Simulation summary

PtCoGe [P3m1] | PBEsol | D(E) averaged from about 0.4 eV below to about 0.4 eV above E$_F$: 0.747 states/eV per atom | electron spin polarization in an energy window around E$_F$: -7.77 % | maximum atom-resolved spin moment: 0.247 μB
Mg2SiO4 [Fd-3m], Co substituting for Si, 1 in 8 | PBEsol | net magnetic moment of the simulation cell (spin only): 5 μB | maximum atom-resolved spin moment: 2.975 μB